Computed values

Ni8Al2Si (P4/mmm, No. 123) by DFT (r2SCAN) → formation energy ΔE_cp relative to the most competing phases 44 meV per atom, DOS(E_F) 0.50 per eV per atom
Mg4HfTi3N8 (C2/m, No. 12) by r2SCAN+rVV10 → magnetic moment per atom 0.0 μB per atom
ScAsS (Pnma, No. 62) by the study of doping limits (r2SCAN, against HSE06's band edges) → p-type pinning level E_pin − E_VBM -0.52 eV, n-type doping limit below the CBM -0.39 eV
KPdSe (P2_1/c, No. 14) by DFT (r2SCAN) → bulk modulus B_0 26 GPa
NiCuZn2 (Fm-3m, No. 225), (331) facet, nonmagnetic calculation by DFT (r2SCAN) → surface formation energy 1.6 J/m^2
Mo2ReSi6 (Fmmm, No. 69) by DFT (r2SCAN) → magnetic moment per atom 0.0 μB per atom
NaInGeSe4 (Pnma, No. 62) by r2SCAN+rVV10 → shear modulus 13 GPa, elastic modulus 34 GPa
ordered In0.75Al0.25As (P-43m, No. 215) by hybrid DFT (HSE06) → magnetic moment per atom 0.0 μB per atom